[Boltzmann equation in r2SCAN] Si5C6 in R-3c, temperature: 300: mean lattice thermal conductivity in r2SCAN at 300 K = 139.5 W/(m K), lattice thermal conductivity in its worst direction at 300 K by the Boltzmann equation in r2SCAN = 139.49 W/(m K), ratio of the best direction's lattice thermal conductivity to the worst's at 300 K by the Boltzmann equation in r2SCAN = 1.00, mean width of the phonons, as a share of their frequency, at 300 K by the Boltzmann equation in r2SCAN = 0.18 %, share of the lattice thermal conductivity that is tunnelling between modes at 300 K by the Boltzmann equation in r2SCAN = 0.63 %
[r2SCAN] Bi2Sc3Se in Fddd: energy of formation = -1.1 eV per atom
[r2SCAN0] ReCs3O5 in P212121: energy of formation = -1.9 eV per atom
[r2SCAN] MgSi8C8 in R-3m: shear modulus = 180 GPa, Young's modulus = 418 GPa
[r2SCAN] GaCoAs in F-43m, spin-orbit: if heavy: phonon-limited resistivity at 300 K along the best direction in r2SCAN, with any correction for spin-orbit coupling = 26.88 μΩ cm, ratio of the highest to the lowest resistivity by direction in r2SCAN, with any correction for spin-orbit coupling = 1.00, phonon-limited resistivity at 77 K by Ziman's formula in r2SCAN, with any correction for spin-orbit coupling = 4.61 μΩ cm, rise of the phonon-limited resistivity with temperature at 300 K in r2SCAN, with any correction for spin-orbit coupling = 0.357 % per K, Drude lifetime of the electrons at 300 K in r2SCAN, with any correction for spin-orbit coupling = 7.0 fs, plasma energy in r2SCAN, with any correction for spin-orbit coupling = 5.10 eV
[r2SCAN] Sc2Zr3N6 in C2/m, (021) surface: surface energy = 1.5 J/m²
[DD-r2SCANH with spin-orbit coupling] Ti2HgCaO6 in I-42m: excess of the least direct gap over the band gap by DD-r2SCANH = 0.11 eV
[HSE06] IrPS in P213: calculated least direct gap = 3.17 eV
[r2SCAN+rVV10] Rb3As9P2 in Pbcn: bulk modulus = 13 GPa
[r2SCAN+rVV10] Mo3S3Br in R-3, (01-12) surface: work function = 5.0 eV
[PBEsol] Pt2Ga3 in P63/mmc, (0001) surface: surface energy = 1.0 J/m²
[r2SCAN] Sc3P2S in P63/mmc: shear modulus = 71 GPa, Young's modulus = 173 GPa
[r2SCAN] TlGaO2 in R32: electronic permittivity by r2SCAN = 5.29
[Boltzmann equation in r2SCAN+U] NiNa4O3 in C2/m: share of the lattice thermal conductivity that is tunnelling between modes at 300 K by the Boltzmann equation in r2SCAN+U = 35.00 %, ratio of the best direction's lattice thermal conductivity to the worst's at 300 K by the Boltzmann equation in r2SCAN+U = 1.59, lattice thermal conductivity in its worst direction at 300 K by the Boltzmann equation in r2SCAN+U = 1.40 W/(m K), mean width of the phonons, as a share of their frequency, at 300 K by the Boltzmann equation in r2SCAN+U = 7.40 %, mean lattice thermal conductivity in r2SCAN+U at 300 K = 1.76 W/(m K)
[r2SCAN] AuCdAgGeTe4 in I-4: density = 6.50 g/cm³, energy above competing phases = 35 meV/atom, cohesive energy = 2.72 eV/atom, states at Fermi level = 0.01 per eV per atom
[HSE06] chalcopyrite copper indium sulfide in I-42d: calculated least direct gap = 1.29 eV, density = 4.68 g/cm³, energy above competing phases = -80 meV/atom [experimental value: band gap = 1.5 eV (chalcopyrite, 298 K), density = 4.73 g/cm³ (tetragonal)]